hexagonal gallium mononitride, complex formed by P incorporated on the N sublattice and Ca incorporated on the Ga sublattice, total magnetic moment 1 μB for q = +2 and 0 μB for q = +1, metastable configuration at q = +2 by DFT-r2SCAN (remark: it has rearranged away from the named sites; one charge is never the lowest (negative U); one charge would lose its carrier to a band; from an extrapolated curve; such values missed their lab check) => relaxation energy (charge +2, from the geometry of charge +1) 0.41 eV, Huang Rhys factor (charge +2, from the geometry of charge +1) 13
magnesium monoxide [Fm3̄m], Au incorporated on the Mg sublattice, spin-polarized, total moment 2 μB at charge state +1 and 1 μB at charge state 0 by HISS (remark: the spin is unsure; such values missed their lab check) => relaxation energy (charge +1, from the geometry of charge 0) 1.37 eV, Huang Rhys factor (charge +1, from the geometry of charge 0) 21, effective phonon energy (charge +1, along the +1/0 configuration coordinate) 58 meV, relaxation energy (charge 0, from the geometry of charge +1) 1.48 eV, Huang Rhys factor (charge 0, from the geometry of charge +1) 23, effective phonon energy (charge 0, along the +1/0 configuration coordinate) 59 meV
monoclinic zirconium oxide [P2₁/c], Pb incorporated on the Zr sublattice, spin-polarized, total moment 0 μB at charge state 0 and 1 μB at charge state -1 by DD-r²SCAN (remark: one charge is never the lowest (negative U); such values missed their lab check) => relaxation energy (charge 0, from the geometry of charge -1) 1.18 eV, Huang Rhys factor (charge 0, from the geometry of charge -1) 20, effective phonon energy (charge 0, along the 0/-1 configuration coordinate) 54 meV, relaxation energy (charge -1, from the geometry of charge 0) 1.19 eV, Huang Rhys factor (charge -1, from the geometry of charge 0) 22, effective phonon energy (charge -1, along the 0/-1 configuration coordinate) 50 meV
monoclinic hafnium dioxide [P2₁/c], complex formed by an O monovacancy and Sr incorporated on the Hf sublattice, 3-fold Hf-coordinated O site, mean distance 2.08 Å, total magnetic moment 0 μB for q = +2 and 1 μB for q = +1, metastable configuration for q = +2 by HISS (remark: may be a broken-symmetry spin state; one charge is never the lowest (negative U); such values missed their lab check) => relaxation energy (charge +1, from the geometry of charge +2) 1.63 eV